Crystal & Symmetry & Case & Functional & Remark & Result \\
\hline
β-Si$_3$N$_4$(0001) surface with OH and NH densities of 6.0 and 6.0 nm⁻², respectively & - & reaction Ru(PhEt)(Et-chd) → RuC8H12(H)* + C8H10* (addition of the surface's N-H to its Et-chd ligand and its Ru, with what it took from the surface in brackets, in which further bonds part too; Ru(PhEt)(Et-chd) = (1-ethyl-1,4-cyclohexadiene)(ethylbenzene)ruthenium), in-plane cell area 1.50 nm² & optB88-vdW//r2SCAN+rVV10 & not checked against measurements; other bonds change too; the path runs on past a lower product; the slab has a lower form & reaction energy from the separated reactants to the adsorbed products 0.73 eV \\
cubic boron arsenide & F$\bar{4}$3m, cubic & B-site Sb, charge state +1, 1 unpaired electron, free-carrier scattering neglected, defect concentration 1 × 10²⁰ cm⁻³ & HSE06 (partly with r2SCAN force constants) + T-matrix and Boltzmann transport & the same calculation in r2SCAN missed its lab check on dopants that give free carriers; leaves out scattering by the defect's spin or reorientation; from a small supercell, whose images affect the defect strongly & κ$_{lat}$ at 300 K with boundary scattering (L = 20 nm) 17.9 W m⁻¹ K⁻¹; κ$_{lat}$ at 300 K with boundary scattering (L = 100 nm) 43.3 W m⁻¹ K⁻¹; κ$_{lat}$ at 300 K with boundary scattering (L = 1000 nm) 72.3 W m⁻¹ K⁻¹ \\
monoclinic HfO2 & P21/c & As on O's site, charge +2, spin 1/2, on the O site with 3 Hf at a mean 2.08 Å, about C1 symmetry, nucleus: O with 4 Hf at 2.05 to 2.29 Å, 2.54 Å from the atom with the most spin & r2SCAN on HSE06 geometries & this charge is never the stable one & ¹⁷O quadrupole coupling constant -1.40 MHz; Voronoi spin population of the atom 0.030 electrons \\
isolated slab with 5 metal-atom layers built from bulk P42/nmc ZrO$_2$ in the (101) orientation & - & indices w.r.t. 3.6×3.6×5.2 Å cell, O swapped for 2 F on both sides, 4× per side per 45 Å² & LDA on r2SCAN+rVV10 geometries & not checked against measurements; it may have no barrier to the lower form; only metastable & E$_{surf}$ (mean of both faces, relative to the crystal and free HF and H2O at 0 K) -0.93 J m-2; energy with respect to the bulk monoclinic (P21/c) phase and isolated HF and H$_2$O molecules at 0 K -208.6 meV per cation; substitution energy per O replaced with 2 F, relative to the clean slab, with HF as reactant and H$_2$O as by-product (negative if exothermic) -1.659 eV; absolute vacuum-level difference between the two surfaces 0.00 eV \\